DFT results

compound, space group, system, theory, remark, result
the gas-phase dissociative ionization e⁻ + InCl2(OtBu) → InCl(OtBu)⁺ + Cl + 2 e⁻, -, -, B2GP-PLYP-D3(BJ)//ωB97X-D3(BJ), not checked against measurements, thermochemical threshold energy at 0 K 11.05 eV
cubic TaC, "Fm-3m, cubic", "lithium atom occupying a tantalum lattice site (Li_Ta), rich limits from the elemental reference phases or the onset of spontaneous vacancy formation, neglecting secondary compound phases", RPBE on r²SCAN geometries, not checked against measurements; may not be converged with the cell's size, "solution energy (Ta-rich, Li from bulk Li) 0.48 eV; solution energy (C-rich, Li from bulk Li) 0.07 eV"
clean Si(100)-p(2×2) with buckled dimers, -, "surface Si atom (bonded to 3 Si, and to Cl of the adsorbate; 0.4 Å below the adsorbate-free surface's top heavy atom; one of 2 alike) beside intact adsorbed GaCl3, coverage 0.85 × 10¹⁴ cm⁻²", r²SCAN ΔSCF on r²SCAN+rVV10 geometries, "its lab check passed, but had no case like this; partly dissociated, with a bond stretched by over 18%; at best metastable, as a reacted form is lower", "core-level Si 2p3/2 binding energy (from the vacuum level of the adsorbate-free surface, calibrated to one measured line) 104.94 eV; core-level Si 2p3/2 binding-energy shift (relative to the substrate's own line) 0.69 eV; initial-state part of the Si 2p3/2 shift (relative to the substrate's own line) 0.64 eV; final-state (screening) part of the Si 2p3/2 shift (relative to the substrate's own line) 0.05 eV"
a C vacancy with 3 N in place of 3 Si beside it near the interface of SiO2 on the polar faces of 4H-SiC, -, "3.8 Å into the 4H-SiC from interface 1, the Si face, (0001), of 4H-SiC against SiO2", HSE06 hybrid DFT, one site in one model; the defect moves or rebonds away from this site, net spin moment (charge state -3) 0.00 μB
V_O near the interfaces of a HfO2/SiO2 bilayer on Si(001), -, "2.7 Å into the amorphous SiO2 from interface 2, the first interface of SiO2 with HfO2, at a site bonded to 2 Si, Fermi level at the VBM of Si, against O2 molecules", HISS, one site in one model; not converged with the cell's size; not checked against measurements, formation energy (charge +2) 5.45 eV
hexagonal Pd2Si, "P-62m, hexagonal", "antisite palladium on the silicon sublattice (Pd_Si), crystallographic site, multiplicity 2, oriented site-symmetry symbol -6.., lowest-energy form of this kind found", r²SCAN + dilute-defect thermodynamics with r²SCAN vibrations, "not checked against measurements; the vibrations may not be converged with the k-points; the crystal distorts easily, so it may depend on the cell; may be far off, as the crystal is nearly unstable", log10 of the equilibrium concentration per lattice site at 400 °C (stoichiometric crystal) -11.6; log10 of the equilibrium concentration per lattice site at 400 °C (0.2 at.% excess Pd) -2.9; log10 of the equilibrium concentration per lattice site at 400 °C (0.2 at.% excess Si) -21.6
AlCl3 adsorbed on α-cristobalite SiO2(101) with 4.9 Si-CH3 per nm², -, "coverage 0.61 per nm², intact", HSE06-D3//r²SCAN+rVV10, not checked against measurements, adsorption energy (against half a free Al2Cl6 molecule) -0.18 eV
AlH2(N(CH3)3) surface species on Al-terminated Al3Ta(110), -, -, rev-vdW-DF2, -, net Bader charge on the adsorbate -0.30 e; work function change on adsorption (one adsorbate per 1.4 nm²) -1.21 eV; highest harmonic wavenumber of the adsorbate 3048 cm-1
gaseous PMe2(NCO), -, name: (isocyanato)dimethylphosphine, r²SCAN-D4//ωB97X-D3(BJ), not checked against measurements, vertical ionization energy 8.64 eV; adiabatic ionization energy 7.94 eV
InGaZnO4 in a low-density amorphous state at 5.24 g/cm³, -, "O atom (bonded to 2 Ga and 1 Zn; 2.50 Å from the defect) at interstitial H (charge -1; as H on metal; nearest metals Ga at 1.6 Å, Zn at 1.8 Å, Ga at 3.0 Å, Zn at 3.2 Å and Ga at 3.3 Å)", HSE06 on r²SCAN geometries, such values missed their lab check; a learned potential made the glass; usually not the lowest form at this charge, quadrupole coupling C_Q of ¹⁷O 4.74 MHz
a-HfO2 (6.7 OH/nm²), -, "reaction MoO2Cl2 → MoO2Cl* + Cl* at a full inhibitor layer of trimethoxy(propyl)silane (bound by Si(nPr)(OMe)3 + H* → SiC5H13O2* + CH4O; 2.5 per nm²), cell footprint 1.19 nm², gas pressure set to 10 Pa", transition-state theory on rev-vdW-DF2//r²SCAN+rVV10, "not checked against measurements; from a constrained structure, not a true saddle; one patch of a glass that a learned potential made; the top may be a constrained point on the way into the layer; with estimated vibrations", "Arrhenius activation energy of the reaction from the adsorbed state (400 °C) 0.48 eV; log10 of the rate constant of the reaction from the adsorbed state in s⁻¹ (400 °C) 8.6; log10 of the forward rate per site in s⁻¹, ignoring the reverse reaction (400 °C) -2.2"
perovskite (SrTiO3)_4 containing 1 substitutional Zr at Ti positions, -, "(001) film, -2% epitaxial strain, P4 structure, pseudocubic cell with a ≤ b", r²SCAN+rVV10, not checked against measurements; for one orientation of the dopants, lattice constant a 3.874 Å; lattice constant b 3.874 Å; lattice constant c 4.047 Å; volume per formula unit 60.73 Å³; mean bond angle at the anions that join octahedra 168.1 degrees
In-Ga-O in the amorphous phase (In:Ga at. ratio 3:1), -, "In atom (bonded to 6 O; 3.09 Å from the defect) at interstitial H (charge -1; as a hydroxyl; nearest metals In at 2.4 Å, In at 2.5 Å, In at 2.6 Å, Ga at 2.9 Å and In at 2.9 Å)", LAK on r²SCAN geometries, "such values missed their lab check, which had only other elements; a learned potential made the glass; it may ionize in a larger cell; metals trap two of the electrons, and in HSE06 such forms are almost never as stable as charge +1", quadrupole coupling C_Q of ¹¹⁵In -433 MHz
heavily boron-doped β-Ga2O3 (C2/m) with dopants occupying 4.17% of the gallium sites (1.6×10²¹ atoms/cm³), -, "r2SCAN cell dimensions of the dopant-free crystal, periodic neutral dopants on 4-coordinate sites with O ligands, local point group m, spin-orbit effects excluded", HSE06 on r²SCAN geometries, "not checked against measurements; another form is close in energy, and other methods may prefer it", calculated mean energy of the impurity band in the gap (above the valence band edge) 0.14 eV; calculated bottom of the impurity band in the gap (above the valence band edge) 0.06 eV; calculated top of the impurity band in the gap (above the valence band edge) 0.17 eV; filling of the impurity band in the gap 100 %; share on B of the impurity band in the gap 0.0 %; share on B's neighbors of the impurity band in the gap 56 %
"dissociative electron ionisation of an isolated GaH2F molecule giving neutral GaHF, H⁺ and 2 outgoing electrons", -, -, ωB97M-V//ωB97X-D3(BJ), not checked against measurements, thermochemical threshold energy at 0 K 16.77 eV
vapor-phase ligand metathesis of WCl5 with SiH2I2 giving WCl4I and SiH2ClI, -, -, r²SCAN-D4//ωB97X-D3(BJ), not checked against measurements; strong spin-orbit coupling is left out, "activation enthalpy at 298 K (from separated reactants, doublet path) 50.1 kJ/mol"